Calculated properties

Compound & Space group & System & Functional & Remark & Conduction-band effective mass [m_0] \\
\hline
ZrO2 & Pca21 & +1% biaxial strain in the (100) plane & mBJ & doubtful & 1.44 \\
monoclinic La$_4$O$_4$SSe & P2/m, No. 10 & +3.6% equibiaxial strain in (001) & RPBE & - & 0.97 \\
triclinic H$_2$SeO$_3$ & P1, No. 1 & at a pressure of 2 GPa & r²SCAN+D3(BJ) & - & 1.04 \\
trigonal InGa$_2$N$_3$ & P3m1, No. 156 & - & DFT (PBE) & - & 0.08 \\